Calculated properties

According to PBE+D3(BJ), a 2D sheet of NiBr2 (two layers, parallel, Br over Ni) has an ionization potential of 5.91 eV.

According to LDA, a 2D sheet of SnS2 (two layers, turned 180°, S over S) has an ionization potential of 6.87 eV.

At the PBE+D3(BJ) level, a 2D sheet of WSe2 (two layers, turned 180°, Se over a hollow) shows an ionization potential of 4.97 eV.

At the PBE+D3(BJ) level, a 2D sheet of PtSSe (two layers, parallel, S over Pt) (remark: doubtful) shows an ionization potential of 4.90 eV.

According to r²SCAN, a 2D sheet of InSbSe2Te (two layers, turned 180°, Te over Se) (remark: doubtful) has an ionization potential of 5.88 eV.

According to rev-vdW-DF2, a sheet of PbBr2 (two layers, parallel, Br over Pb) has an ionization potential of 7.11 eV.

According to rev-vdW-DF2, a 2D sheet of VTe2 has an ionization potential of 5.25 eV.

According to PBE+D3(BJ), a 2D sheet of Y2Te2Se (two layers, turned 180°, Te over Te) has an ionization potential of 5.67 eV.